Simulation summary

At the r²SCAN+rVV10//rev-vdW-DF2 level, HMe-amd adsorbed on Al-terminated Ni2Al3(10-11) (HMe-amd: N,N'-dimethylacetamidine) (remark: the same calculation in rev-vdW-DF2 missed its lab check on binding energies) shows a G_ads (harmonic), 10 Pa, 200 °C of -1.20 eV, a G_ads (harmonic), 10 Pa, 300 °C of -0.88 eV and a G_ads (harmonic), 10 Pa, 400 °C of -0.56 eV. At the DD-PBE0 on HSE06 geometries level, a P dopant on a C site neighboring a vanadium dopant on a Si site in 4H-SiC (4H polytype, charge 0, spin 1, on the quasi-cubic site of C and the quasi-cubic site of Si, about C3v symmetry, nucleus: P with 3 Si at 2.15 to 2.16 Å and 1 V at 2.28 Å, part of the defect, 2.28 Å from the atom with the most spin) (remark: the isotropic part lacks core polarization) shows an isotropic hfcc a(³¹P) of -69.2 MHz and a dipolar ³¹P hyperfine coupling T (A∥ = A_iso + 2T) of -0.47 MHz. At the harmonic transition-state theory on r²SCAN+rVV10//rev-vdW-DF2 level, the isomerization of adsorbed cyclo[CH(CH3)CH2N(CH3)2SiO] to adsorbed SiN(CH2CH(CH3)(O))(CH3)2 on the (111) facet of Ni (remark: the same calculation in rev-vdW-DF2 missed its lab check on barriers) shows a 200 °C forward rate constant, log10(k/s⁻¹) of 0.0, a 300 °C forward rate constant, log10(k/s⁻¹) of 2.2, a 400 °C forward rate constant, log10(k/s⁻¹) of 3.7 and a log10(k_−1/s⁻¹), reverse step, T = 300 °C of 8.4. At the DFT (LDA) level, a parallel bilayer of GaS in AbbA BccB stacking (under a vertical pressure of 8 GPa, sites lettered from the bottom, anions in capitals) (remark: not checked against measurements) shows an interlayer gap Δz between the interfacial atomic planes of 2.435 Å, an electrostatic potential difference (vacuum above minus vacuum below) of -60.9 mV, an ω_shear (rigid layers) of 39.1 1/cm, a wavenumber of the rigid-layer breathing mode of 68.5 1/cm and a change in average atomic-site electrostatic potential from the bottom layer to the top layer of -61.0 mV.